{"compound": "an isolated pair of neutral In and Tl atoms", "system": "lowest electronic state found", "method": "scalar-relativistic r²SCAN", "energy of the next electron configuration found above the lowest (2.2 Å apart) [eV]": 0.83, "energy of the next electron configuration found above the lowest (2.4 Å apart) [eV]": 0.56, "energy of the next electron configuration found above the lowest (2.6 Å apart) [eV]": 0.21}
{"compound": "free pair of neutral iron and lanthanum atoms", "system": "lowest electronic state found", "method": "scalar-relativistic r²SCAN", "energy of the next electron configuration found above the lowest (1.8 Å apart) [eV]": 0.26, "energy of the next electron configuration found above the lowest (2 Å apart) [eV]": 0.81}
{"compound": "an isolated pair of neutral Ca and Ga atoms", "system": "lowest electronic state found", "method": "scalar-relativistic r²SCAN", "energy of the next electron configuration found above the lowest (0.9 Å apart) [eV]": 0.45, "energy of the next electron configuration found above the lowest (1.1 Å apart) [eV]": 0.48, "energy of the next electron configuration found above the lowest (1.2 Å apart) [eV]": 0.64, "energy of the next electron configuration found above the lowest (1.3 Å apart) [eV]": 0.57, "energy of the next electron configuration found above the lowest (1.4 Å apart) [eV]": 0.43, "energy of the next electron configuration found above the lowest (1.5 Å apart) [eV]": 0.27}
{"compound": "free pair of neutral phosphorus and zinc atoms", "system": "lowest electronic state found", "method": "scalar-relativistic r²SCAN", "energy of the next electron configuration found above the lowest (1.2 Å apart) [eV]": 0.69, "energy of the next electron configuration found above the lowest (1.8 Å apart) [eV]": 0.63, "energy of the next electron configuration found above the lowest (2 Å apart) [eV]": 0.12, "energy of the next electron configuration found above the lowest (2.2 Å apart) [eV]": 0.29}
{"compound": "free pair of neutral niobium and molybdenum atoms", "system": "lowest electronic state found", "method": "scalar-relativistic r²SCAN", "energy of the next electron configuration found above the lowest (1.8 Å apart) [eV]": 0.34, "energy of the next electron configuration found above the lowest (2 Å apart) [eV]": 0.26}
{"compound": "free pair of neutral zirconium and niobium atoms", "system": "lowest electronic state found", "method": "scalar-relativistic r²SCAN", "energy of the next electron configuration found above the lowest (0.35 Å apart) [eV]": 0.59, "energy of the next electron configuration found above the lowest (1 Å apart) [eV]": 0.19, "energy of the next electron configuration found above the lowest (1.1 Å apart) [eV]": 0.79, "energy of the next electron configuration found above the lowest (1.2 Å apart) [eV]": 0.26, "energy of the next electron configuration found above the lowest (1.3 Å apart) [eV]": 0.95, "energy of the next electron configuration found above the lowest (1.6 Å apart) [eV]": 0.46}
{"compound": "free pair of neutral bromine and tellurium atoms", "system": "lowest electronic state found", "method": "scalar-relativistic r²SCAN", "energy of the next electron configuration found above the lowest (0.8 Å apart) [eV]": 0.85}
{"compound": "free pair of neutral boron and copper atoms", "system": "lowest electronic state found", "method": "scalar-relativistic r²SCAN", "energy of the next electron configuration found above the lowest (0.6 Å apart) [eV]": 0.24, "energy of the next electron configuration found above the lowest (0.7 Å apart) [eV]": 0.47, "energy of the next electron configuration found above the lowest (0.8 Å apart) [eV]": 0.68, "energy of the next electron configuration found above the lowest (0.9 Å apart) [eV]": 0.71, "energy of the next electron configuration found above the lowest (1 Å apart) [eV]": 0.62, "energy of the next electron configuration found above the lowest (1.1 Å apart) [eV]": 0.48}
{"compound": "free pair of neutral helium and tantalum atoms", "system": "lowest electronic state found", "method": "scalar-relativistic r²SCAN", "energy of the next electron configuration found above the lowest (1.2 Å apart) [eV]": 0.25, "energy of the next electron configuration found above the lowest (1.3 Å apart) [eV]": 0.15, "energy of the next electron configuration found above the lowest (1.4 Å apart) [eV]": 0.08, "energy of the next electron configuration found above the lowest (1.5 Å apart) [eV]": 0.02, "energy of the next electron configuration found above the lowest (1.6 Å apart) [eV]": 0.01, "energy of the next electron configuration found above the lowest (1.8 Å apart) [eV]": 0.03}
{"compound": "free pair of neutral lithium and tungsten atoms", "system": "lowest electronic state found", "method": "scalar-relativistic r²SCAN", "energy of the next electron configuration found above the lowest (0.4 Å apart) [eV]": 0.29, "energy of the next electron configuration found above the lowest (0.45 Å apart) [eV]": 0.83, "energy of the next electron configuration found above the lowest (1.1 Å apart) [eV]": 0.95, "energy of the next electron configuration found above the lowest (1.2 Å apart) [eV]": 0.77, "energy of the next electron configuration found above the lowest (1.3 Å apart) [eV]": 0.67, "energy of the next electron configuration found above the lowest (1.4 Å apart) [eV]": 0.55}
{"compound": "free pair of neutral potassium and yttrium atoms", "system": "lowest electronic state found", "method": "scalar-relativistic r²SCAN", "energy of the next electron configuration found above the lowest (0.25 Å apart) [eV]": 0.02, "energy of the next electron configuration found above the lowest (0.3 Å apart) [eV]": 0.51, "energy of the next electron configuration found above the lowest (0.35 Å apart) [eV]": 0.01, "energy of the next electron configuration found above the lowest (0.4 Å apart) [eV]": 0.84, "energy of the next electron configuration found above the lowest (0.45 Å apart) [eV]": 0.84, "energy of the next electron configuration found above the lowest (0.5 Å apart) [eV]": 0.73}
{"compound": "free pair of neutral vanadium and niobium atoms", "system": "lowest electronic state found", "method": "scalar-relativistic r²SCAN", "energy of the next electron configuration found above the lowest (1.3 Å apart) [eV]": 1, "energy of the next electron configuration found above the lowest (1.4 Å apart) [eV]": 0.36, "energy of the next electron configuration found above the lowest (1.5 Å apart) [eV]": 0.17, "energy of the next electron configuration found above the lowest (1.6 Å apart) [eV]": 0.11, "energy of the next electron configuration found above the lowest (1.8 Å apart) [eV]": 0.04}
{"compound": "free pair of neutral helium and iridium atoms", "system": "lowest electronic state found", "method": "scalar-relativistic r²SCAN", "energy of the next electron configuration found above the lowest (2.6 Å apart) [eV]": 0.03, "energy of the next electron configuration found above the lowest (2.8 Å apart) [eV]": 0.02}
{"compound": "free pair of neutral phosphorus and strontium atoms", "system": "lowest electronic state found", "method": "scalar-relativistic r²SCAN", "energy of the next electron configuration found above the lowest (1.2 Å apart) [eV]": 0.54, "energy of the next electron configuration found above the lowest (2.2 Å apart) [eV]": 0.43, "energy of the next electron configuration found above the lowest (2.4 Å apart) [eV]": 0.14}
{"compound": "an isolated pair of neutral K and Te atoms", "system": "lowest electronic state found", "method": "scalar-relativistic r²SCAN", "energy of the next electron configuration found above the lowest (0.8 Å apart) [eV]": 0.51, "energy of the next electron configuration found above the lowest (0.9 Å apart) [eV]": 0.14, "energy of the next electron configuration found above the lowest (1.2 Å apart) [eV]": 0.28, "energy of the next electron configuration found above the lowest (1.3 Å apart) [eV]": 0.57, "energy of the next electron configuration found above the lowest (2.4 Å apart) [eV]": 0.55, "energy of the next electron configuration found above the lowest (2.6 Å apart) [eV]": 0.14}
{"compound": "an isolated pair of neutral N and Hf atoms", "system": "lowest electronic state found", "method": "scalar-relativistic r²SCAN", "energy of the next electron configuration found above the lowest (0.2 Å apart) [eV]": 0.13, "energy of the next electron configuration found above the lowest (0.25 Å apart) [eV]": 1, "energy of the next electron configuration found above the lowest (0.4 Å apart) [eV]": 0.87, "energy of the next electron configuration found above the lowest (0.45 Å apart) [eV]": 0.19, "energy of the next electron configuration found above the lowest (0.5 Å apart) [eV]": 0.89, "energy of the next electron configuration found above the lowest (0.7 Å apart) [eV]": 0.87}